At the r2SCAN+rVV10 level, BaBi3 [#12] shows a barium 5d density of states at the Fermi energy per eV per barium atom of 0.14, a bismuth 6s density of states at the Fermi energy per eV per bismuth atom of 0.020 and a bismuth 6p density of states at the Fermi energy per eV per bismuth atom of 0.21. At the r2SCAN+rVV10 level, Ba2Au3InBi4 [#115] shows a barium 5d density of states at the Fermi energy per eV per barium atom of 0.22, a gold 5d density of states at the Fermi energy per eV per gold atom of 0.091, an indium 5s density of states at the Fermi energy per eV per indium atom of 0.15, an indium 5p density of states at the Fermi energy per eV per indium atom of 0.20, a bismuth 6s density of states at the Fermi energy per eV per bismuth atom of 0.027 and a bismuth 6p density of states at the Fermi energy per eV per bismuth atom of 0.38. At the r2SCAN meta-GGA level, LaZn [Pmma] shows a lanthanum 5d density of states at the Fermi energy per eV per lanthanum atom of 1.47, a lanthanum 4f density of states at the Fermi energy per eV per lanthanum atom of 0.15 and a zinc 3d density of states at the Fermi energy per eV per zinc atom of 0.019. At the r2SCAN meta-GGA level, ScRu2Si [Fm-3m] shows a scandium 3d density of states at the Fermi energy per eV per scandium atom of 0.51, a ruthenium 4d density of states at the Fermi energy per eV per ruthenium atom of 1.06 and a silicon 3p density of states at the Fermi energy per eV per silicon atom of 0.42. According to r2SCAN meta-GGA, Fe2Pd6Ag [#12] has an iron 3d density of states at the Fermi energy per eV per iron atom of 0.82, a palladium 4d density of states at the Fermi energy per eV per palladium atom of 0.34 and a silver 4d density of states at the Fermi energy per eV per silver atom of 0.086. According to r2SCAN meta-GGA, SrCoAl4 [#51] has a strontium 4d density of states at the Fermi energy per eV per strontium atom of 0.29, a cobalt 3d density of states at the Fermi energy per eV per cobalt atom of 0.61 and an aluminum 3p density of states at the Fermi energy per eV per aluminum atom of 0.26. At the r2SCAN meta-GGA level, Mg12In5Ga2 [#12] shows an indium 5s density of states at the Fermi energy per eV per indium atom of 0.097, an indium 5p density of states at the Fermi energy per eV per indium atom of 0.45, a gallium 4s density of states at the Fermi energy per eV per gallium atom of 0.062 and a gallium 4p density of states at the Fermi energy per eV per gallium atom of 0.44. According to r2SCAN meta-GGA, Mn3Rh3Pt2 [#65] has a manganese 3d density of states at the Fermi energy per eV per manganese atom of 0.33, a rhodium 4d density of states at the Fermi energy per eV per rhodium atom of 0.95 and a platinum 5d density of states at the Fermi energy per eV per platinum atom of 0.44. According to r2SCAN meta-GGA, CsHg [#2] has a mercury 5d density of states at the Fermi energy per eV per mercury atom of 0.003. According to r2SCAN meta-GGA, eta-Nb3Fe3N [#227] has a niobium 4d density of states at the Fermi energy per eV per niobium atom of 0.63, an iron 3d density of states at the Fermi energy per eV per iron atom of 0.20 and a nitrogen 2p density of states at the Fermi energy per eV per nitrogen atom of 0.060. According to r2SCAN meta-GGA, Ba2Ag3Zn [#69] has a barium 5d density of states at the Fermi energy per eV per barium atom of 1.03, a silver 4d density of states at the Fermi energy per eV per silver atom of 0.033 and a zinc 3d density of states at the Fermi energy per eV per zinc atom of 0.005. According to r2SCAN meta-GGA, ordered TiIn0.2Ga0.8 [#123] has a titanium 3d density of states at the Fermi energy per eV per titanium atom of 1.04, an indium 5s density of states at the Fermi energy per eV per indium atom of 0.014, an indium 5p density of states at the Fermi energy per eV per indium atom of 0.18, a gallium 4s density of states at the Fermi energy per eV per gallium atom of 0.019 and a gallium 4p density of states at the Fermi energy per eV per gallium atom of 0.16. According to r2SCAN meta-GGA, Sr3Ag4Si4 [#71] has a strontium 4d density of states at the Fermi energy per eV per strontium atom of 0.39, a silver 4d density of states at the Fermi energy per eV per silver atom of 0.091 and a silicon 3p density of states at the Fermi energy per eV per silicon atom of 0.60. At the r2SCAN meta-GGA level, YbNiC2 [Amm2] shows an ytterbium 5d density of states at the Fermi energy per eV per ytterbium atom of 0.27, an ytterbium 4f density of states at the Fermi energy per eV per ytterbium atom of 3.84, a nickel 3d density of states at the Fermi energy per eV per nickel atom of 0.33 and a carbon 2p density of states at the Fermi energy per eV per carbon atom of 0.12. According to r2SCAN meta-GGA, Hf2Pd [I4/mmm] has a hafnium 5d density of states at the Fermi energy per eV per hafnium atom of 0.60 and a palladium 4d density of states at the Fermi energy per eV per palladium atom of 0.21. According to r2SCAN meta-GGA, Ti3Ag2In3 [#71] has a titanium 3d density of states at the Fermi energy per eV per titanium atom of 0.88, a silver 4d density of states at the Fermi energy per eV per silver atom of 0.041, an indium 5s density of states at the Fermi energy per eV per indium atom of 0.020 and an indium 5p density of states at the Fermi energy per eV per indium atom of 0.15. At the r2SCAN meta-GGA level, LuNi4Cd [#216] shows a lutetium 5d density of states at the Fermi energy per eV per lutetium atom of 0.20, a lutetium 4f density of states at the Fermi energy per eV per lutetium atom of 0.004, a nickel 3d density of states at the Fermi energy per eV per nickel atom of 0.83 and a cadmium 4d density of states at the Fermi energy per eV per cadmium atom of 0.006. According to r2SCAN+rVV10, CuZnSn2As4 [I-4] has a copper 3d density of states at the Fermi energy per eV per copper atom of 0.41, a zinc 3d density of states at the Fermi energy per eV per zinc atom of 0.025, a tin 5s density of states at the Fermi energy per eV per tin atom of 0.010, a tin 5p density of states at the Fermi energy per eV per tin atom of 0.094, an arsenic 4s density of states at the Fermi energy per eV per arsenic atom of 0.017 and an arsenic 4p density of states at the Fermi energy per eV per arsenic atom of 0.46. According to r2SCAN meta-GGA, Sc2CoCuIn4 [#38] has a scandium 3d density of states at the Fermi energy per eV per scandium atom of 0.69, a cobalt 3d density of states at the Fermi energy per eV per cobalt atom of 1.00, a copper 3d density of states at the Fermi energy per eV per copper atom of 0.064, an indium 5s density of states at the Fermi energy per eV per indium atom of 0.024 and an indium 5p density of states at the Fermi energy per eV per indium atom of 0.22. According to r2SCAN meta-GGA, ScRhAgAu [#47] has a scandium 3d density of states at the Fermi energy per eV per scandium atom of 0.11, a rhodium 4d density of states at the Fermi energy per eV per rhodium atom of 0.050, a silver 4d density of states at the Fermi energy per eV per silver atom of 0.026 and a gold 5d density of states at the Fermi energy per eV per gold atom of 0.021. According to r2SCAN meta-GGA, ordered Cr2In0.5Ga0.5N [#187] has a chromium 3d density of states at the Fermi energy per eV per chromium atom of 0.41, an indium 5s density of states at the Fermi energy per eV per indium atom of 0.026, an indium 5p density of states at the Fermi energy per eV per indium atom of 0.12, a gallium 4s density of states at the Fermi energy per eV per gallium atom of 0.012, a gallium 4p density of states at the Fermi energy per eV per gallium atom of 0.090 and a nitrogen 2p density of states at the Fermi energy per eV per nitrogen atom of 0.042. At the r2SCAN meta-GGA level, Mg3Pt2Zn2 [C2/m] shows a platinum 5d density of states at the Fermi energy per eV per platinum atom of 0.19 and a zinc 3d density of states at the Fermi energy per eV per zinc atom of 0.007. According to r2SCAN meta-GGA, Au2Zn3 [Cmcm] has a gold 5d density of states at the Fermi energy per eV per gold atom of 0.053 and a zinc 3d density of states at the Fermi energy per eV per zinc atom of 0.005. At the r2SCAN+rVV10 level, AuZrTe2 [Amm2] shows a gold 5d density of states at the Fermi energy per eV per gold atom of 0.12, a zirconium 4d density of states at the Fermi energy per eV per zirconium atom of 0.63, a tellurium 5s density of states at the Fermi energy per eV per tellurium atom of 0.011 and a tellurium 5p density of states at the Fermi energy per eV per tellurium atom of 0.17.